First-principles data

Compound, Space group, System, Method, Remark, Isotropic ¹⁷O hyperfine coupling a [MHz], Axial ¹⁷O hyperfine coupling b (A∥ = a + 2b) [MHz], Quadrupole coupling eQVzz/h of ¹⁷O [MHz], Net spin on the atom (in its Voronoi cell) [electrons]
beta-gallium oxide, "C2/m, #12", "point defect Gaᵢ, charge +2, spin 1/2, about Cs symmetry, nucleus: O with 3 Ga at 1.82 to 1.84 Å, 1.82 Å from the atom with the most spin", DD-PBE0 on HSE06 geometries, this charge is never the stable one, -86.9, -8.09, 6.13, 0.057